Computed values

r2SCAN+U+rVV10 run on triclinic TiK2RbBr6 in No. 1 finished: magnetic moment per atom = 0.10 μB per atom
r2SCAN+U+rVV10 run on monoclinic CrRbCl3 in No. 15 finished: magnetic moment per atom = 0.00 μB per atom
DFT (r2SCAN) run on monoclinic VP4 in No. 12 finished: magnetic moment per atom = 0.00 μB per atom
DFT (r2SCAN) run on cubic GaTi7N2 in No. 225 finished: magnetic moment per atom = 0.15 μB per atom
DFT (r2SCAN) run on Na2PbPuF8 in Pmmm finished: magnetic moment per atom = 0.33 μB per atom
r2SCAN+U run on orthorhombic U2Co3O8 in No. 58 finished: magnetic moment per atom = 0.00 μB per atom
DFT (r2SCAN) run on LaGdS3 in Pnma finished: magnetic moment per atom = 0.00 μB per atom
r2SCAN+rVV10 run on monoclinic UK3Te4 in No. 13 finished: magnetic moment per atom = 0.00 μB per atom
DFT (r2SCAN) run on tetragonal Ni6SrAs2 in No. 123 finished: magnetic moment per atom = 0.23 μB per atom
DFT (r2SCAN) run on Ca2MnIr2 in Immm finished: magnetic moment per atom = 0.08 μB per atom
DFT (r2SCAN) run on monoclinic PuCs2O2F4 in No. 12 finished: magnetic moment per atom = 0.22 μB per atom
DFT (r2SCAN) run on Ba2GdNbO6 in Fm-3m finished: magnetic moment per atom = 0.70 μB per atom
DFT (r2SCAN) run on tetragonal Os2GdSi2 in No. 139 finished: magnetic moment per atom = 1.44 μB per atom
r2SCAN+U+rVV10 run on monoclinic InMnTlBr4 in No. 11 finished: magnetic moment per atom = 0.00 μB per atom
r2SCAN+rVV10 run on monoclinic AuCa3Sb in No. 11 finished: magnetic moment per atom = 0.07 μB per atom
DFT (r2SCAN) run on orthorhombic Ru5FeHf6 in No. 71 finished: magnetic moment per atom = 0.00 μB per atom
DFT (r2SCAN) run on Mn2Ni9Ga in P4/mmm finished: magnetic moment per atom = 1.00 μB per atom
DFT (r2SCAN) run on orthorhombic BiInCoLa4 in No. 63 finished: magnetic moment per atom = 0.00 μB per atom
DFT (r2SCAN) run on tetragonal SnCo8 in No. 139 finished: magnetic moment per atom = 1.58 μB per atom
DFT (r2SCAN) run on orthorhombic PuCrGa2O8 in No. 65 finished: magnetic moment per atom = 0.33 μB per atom
r2SCAN+rVV10 run on hexagonal VCsAt3 in No. 194 finished: magnetic moment per atom = 0.00 μB per atom
DFT (r2SCAN) run on tetragonal Co5NbMg2B2 in No. 127 finished: magnetic moment per atom = 0.00 μB per atom
r2SCAN+rVV10 run on Cs6TiS4 in P63mc finished: magnetic moment per atom = 0.00 μB per atom
DFT (r2SCAN) run on monoclinic IrCdSr2O6 in No. 14 finished: magnetic moment per atom = 0.00 μB per atom